Calculated properties

crystal & space group & case & theory & net spin on all the In atoms [electrons] & net spin on all the Mo atoms [electrons] & net spin on all the O atoms [electrons] \\
\hline
bixbyite In2O3 & Ia-3 & Mo on In's site next to interstitial O, charge 0, spin 1/2, on the In site with 6 O at a mean 2.19 Å, about C1 symmetry & DFT-HSE06 & 0.04 & 0.83 & 0.13 \\